| formula | case | method | Al-F distance (breaking bond) [Å] | Al-F Mayer bond order (breaking bond) | H-Cl distance (breaking bond) [Å] | H-Cl Mayer bond order (breaking bond) | Al-Cl distance (forming bond) [Å] | Al-Cl Mayer bond order (forming bond) |
|---|---|---|---|---|---|---|---|---|
| first-order saddle point on the gas-phase protolysis pathway from AlCl₂F + HCl to AlCl₃ + HF | reaction path with spin multiplicity 1 | ωB97X-D3(BJ) | 1.79 | 0.72 | 1.51 | 0.55 | 2.29 | 0.70 |